Task: estimate the HSE06@PBE result for a sheet of Mo1 S2.
Answer: calculated widest gap near the Fermi level 2.224 eV and calculated gap between filled and empty levels 2.224 eV

Task: estimate the MACE-MPA-0 (machine-learned potential) result for substitutional As on the Zn site (AsZn) in Li3 Zn1 (space group Fm-3m, #225) (1 of 8 replaced).
Answer: substitution energy -1.90 eV

Q: What does WC give for a (100)-oriented surface of C1 Hf4 N2 (space group I4/mmm, #139) (11.2 Å slab)?
A: The density of states within about 0.2 eV of the Fermi level is 0.471 states/eV per atom.

Task: estimate the PW91 result for a (001) film of Si2 Ti1 (~9 Å thick, outermost Ti replaced by Zr).
Answer: work function 3.46 eV

Task: estimate the WC result for Cd2MgHgS2Te2 (space group Cm) (remark: doubtful: it includes the strain energy of another functional's geometry).
Answer: energy of mixing from CdHgSTe and CdMgSTe in the P3m1 structure -10.84 meV/atom

Task: estimate the DFT (PBE) result for TiRuO4 (space group Cmmm).
Answer: magnetic moment 0.23 μB/atom

Q: What does SevenNet-l3i5+D3(BJ) (machine-learned potential) give for Cd1 Mg2 O3 (space group P2_1/m, #11)?
A: The formation energy is -2.20 eV/atom.

Q: What does DFT (PBEsol) give for a neutral Hf-site vacancy (VHf) (site 2 of 2) in Al3 Cu1 Hf2 (space group Cm, #8) (36-atom host supercell)?
A: The mean outward shift of the defect site's first shell of neighbours is -0.060 Å and the largest shift of a host atom is 0.218 Å.

Q: What does HSE06 hybrid DFT give for a neutral Al-on-S antisite in Al2SeS (space group P-6m2) (72-atom cell)?
A: The calculated widest gap near the Fermi level is 0.539 eV, the calculated gap between filled and empty levels is 0.412 eV, the net spin moment of the cell is 1 μB and the largest spin moment on one atom is 0.057 μB.

Measurements on InSb (cubic, F-43m) find an electron affinity of 4.59 eV.
Task: estimate the PW91 result for a (11-20)-oriented surface of wurtzite InSb (space group P6_3mc, #186) (4.7 Å slab).
Answer: electron affinity 3.43 eV

Q: What does PET-OMAD-S (machine-learned potential) give for Ga1 In1 Se2 (space group Pmn2_1, #31)?
A: The shear modulus (Hill average) is 19.58 GPa, the Young's modulus (Hill average) is 48.28 GPa and the Poisson's ratio (Hill average) is 0.233.

Task: estimate the MACE-MPA-0 (machine-learned potential) result for a neutral O-site vacancy (VO) in TiO2-II (space group Pbcn, #60) (O-rich limit, 24-atom supercell).
Answer: formation energy 4.93 eV